Computed values

compound	case	theory	remark	ΔE relative to 0.5 TiO$_{2}$ (rutile) + 0.5 SnO$_{2}$ (rutile) [meV per formula unit]
rutile TiO$_{2}$–SnO$_{2}$ with (001) superlattice ordering	2 and 2 cation planes in turn, stress-free	DFT (PBEsol)	not checked against measurements	114.9